Calculated properties

When triclinic C₁₀H₁₁N₃O₂ (space group P-1) is calculated with DFT (r2SCAN), the r2SCAN gap without the coupling is 1.83 eV. When rhombohedral Al₁₂Ga₆Zn (space group R-3) is calculated with DFT (r2SCAN), the states at the Fermi level is 0.36 per eV per atom. When monoclinic MoLaF₆ (space group C2/m) is calculated with r2SCAN+U, the field gradient Vzz (La) is 20.2 ×10²¹ V/m², the field gradient's asymmetry (La) is 0.26, the quadrupole coupling size (La) is 100 MHz, the highest NQR line (La) is 21.4 MHz, the field gradient Vzz (Mo) is -7.13 ×10²¹ V/m² and the field gradient's asymmetry (Mo) is 0.55. When hexagonal PbAuLa (space group P6₃/mmc) is calculated with DFT (r2SCAN), the width of hyperbolic range is 0.00 eV and the mean interband ε2 from 800 to 2500 nm is 37. When orthorhombic In₂BaTe₄ (space group Cccm) is calculated with r2SCAN+rVV10, the gap slope with pressure is -51.5 meV/GPa, the calculated gap slope with log volume is 1.21 eV, the calculated least direct gap slope with log volume is 0.63 eV and the hydrostatic bulk modulus is 23.5 GPa. We ran DFT (r2SCAN) on tetragonal Pt₃Mn (space group I4/mmm) and found that its states at Fermi level with spin-orbit coupling is 0.65 per eV per atom and its cohesive energy with spin-orbit coupling is 5.14 eV/atom. We ran DFT (r2SCAN) on Mg4NiZn3 (space group P4/mmm) and found that its reflectance (450 nm) is 75 %, its reflectance (550 nm) is 79 %, its reflectance (633 nm) is 81 % and its reflectance (650 nm) is 81 %. We ran DFT (r2SCAN) on monoclinic Zn₄Pt₂Ni₃ (space group C2/m) and found that its reflectance (450 nm) is 53 %, its reflectance (550 nm) is 59 %, its reflectance (633 nm) is 64 % and its reflectance (650 nm) is 65 %. We ran DFT (r2SCAN) on tetragonal Pt₂MgSc₃ (space group P4/mmm) and found that its volume is 19.2 Å³/atom. We ran DFT (r2SCAN) on cubic Sc₂Sr₃Si₃O₁₂ (space group Ia-3d) and found that its mean electron mass is 0.86 m_e. We ran DFT (r2SCAN) on ScNi2In (space group Pmma) and found that its unscreened plasma energy of free electrons is 4.25 eV, its least unscreened plasma energy over polarisations is 3.62 eV, its lowest plasmon is 12.52 eV, its plasmonic quality −ε1/ε2 at 633 nm is 0.21, its sunlight absorbed by an opaque piece is 39 % and its daylight through a 10 nm film is 25 %. When orthorhombic NiBaSi₂ (space group Pmmn) is calculated with DFT (r2SCAN), the unscreened plasma energy of free electrons is 3.76 eV, the least unscreened plasma energy over polarisations is 1.04 eV, the lowest plasmon is 12.65 eV, the sunlight absorbed by an opaque piece is 53 %, the daylight through a 10 nm film is 35 % and the width of hyperbolic range is 0.60 eV. We ran r2SCAN+U on tetragonal VTaHfO₆ (space group P4₂nm) and found that its electron mass (in the ab plane) is 8.5 m_e and its electron mass (along c) is 3.1 m_e. We ran DFT (r2SCAN) on tetragonal Au₄HfSc (space group P4/mmm) and found that its mean interband ε2 from 800 to 2500 nm is 15. We ran DFT (r2SCAN) on monoclinic PuNa₂SbS₄ (space group P2/m) and found that its energy of formation is -1.34 eV/atom. When tetragonal Bi₂InBa (space group P4/mmm) is calculated with r2SCAN+rVV10, the band centre from the Fermi level (filled shells, Bi 6s) is -10.61 eV, the electrons per atom (filled shells, Bi 6p) is 3.5 and the band centre from the Fermi level (filled shells, Bi 6p) is -2.17 eV.